crystal & space group & system & theory & result \\
\hline
GaCd$_2$CuS$_4$ & I$\bar{4}$ & - & DFT-r2SCAN & hole mass (harmonic mean over directions) 0.450 m_e \\
InGa2N3 & I-4m2 & +1.5% uniaxial strain along [001] & DFT-HSE06 & calculated band gap 1.8 eV \\
tetragonal Br8HfTh & I-4m2 & - & DFT-HSE06 & lowest optical phonon at the zone centre (negative if imaginary) 22.94 cm⁻¹ \\
Sb$_4$Se$_4$I$_3$Cl & Cm & - & rVV10 & mean electron mass 0.25 electron masses \\